Simulation summary

Calculations on the gas-phase dissociative electron attachment e⁻ + InH(NH2) → InH⁻ + NH2 with B2GP-PLYP-D3(BJ)//ωB97X-D3(BJ) (remark: not checked against measurements) yield a thermochemical threshold at 0 K of 1.37 eV.

Calculations on the gas-phase dissociative electron attachment e⁻ + Hf(NH2)(NMe2)3 → Hf(NH2)(NMe2)2⁻ + NMe2 with r2SCAN-D4//ωB97X-D3(BJ) (remark: not checked against measurements) yield a thermochemical threshold at 0 K of 3.74 eV.

With r2SCAN-D4//ωB97X-D3(BJ), we obtain for the gas-phase ion-pair formation e⁻ + CoMe(CO)3 → Co(CO)3⁺ + CH3⁻ + e⁻ (remark: not checked against measurements; a ground state's spin is unsure) a thermochemical threshold at 0 K of 9.62 eV.

With ωB97M-V//ωB97X-D3(BJ), we obtain for the gas-phase dissociative ionization e⁻ + Mo(CF3)Cl5 → Mo(CF3)Cl4 + Cl⁺ + 2 e⁻ (remark: not checked against measurements) a thermochemical threshold at 0 K of 14.23 eV.

With PBE0-D3(BJ)//ωB97X-D3(BJ), we obtain for the gas-phase reaction e + AlH(NH2)2 → NH2⁺ + AlH(NH2) + 2e (remark: not checked against measurements) a thermochemical threshold at 0 K of 15.48 eV.

Calculations on the gas-phase dissociative ionization e⁻ + Ru(CO)(PMe3) → Ru(CO)⁺ + PMe3 + 2 e⁻ with r2SCAN-D4//ωB97X-D3(BJ) (remark: not checked against measurements; a ground state's spin is unsure) yield a thermochemical threshold at 0 K of 9.73 eV.

Calculations on the gas-phase reaction e + W(N2) → N2⁺ + W + 2e with CCSD(T)//ωB97X-D3(BJ) (remark: not checked against measurements; includes a large, rough spin-orbit shift; a ground state's spin is unsure) yield a thermochemical threshold at 0 K of 16.09 eV.

Calculations on the gas-phase dissociative ionization e⁻ + SiH2Cl → SiH2⁺ + Cl + 2 e⁻ with CCSD(T)//ωB97X-D3(BJ) (remark: not checked against measurements) yield a thermochemical threshold at 0 K of 12.73 eV.